monoclinic CdMg<sub>2</sub>Zn<sub>2</sub>S<sub>2</sub>Te<sub>3</sub> [Cm] / SOGGA / energy of mixing from CdZn4S2Te3 and CdMg4S2Te3 in the Cm structure: 26.01 meV/atom